DFT results

amorphous InGaZnO4, H atom (neighbours Zn at 1.65 Å (which has 4 O), Zn at 1.67 Å (3 O); nearest O at 2.68 and 2.70 Å) at an O vacancy holding one H (charge +1; as H on metal; the missing O was bonded to 2 Ga and 1 Zn; nearest metals Zn at 2.2 Å, Ga at 2.2 Å, Ga at 2.4 Å, Zn at 2.8 Å and Ga at 3.2 Å) / LAK on r²SCAN geometries (remark: such values missed their lab check, which had only other elements; a learned potential made the glass) / electric quadrupole coupling constant C_Q of the ²H nucleus 0.074 MHz / electric field gradient asymmetry parameter 0.26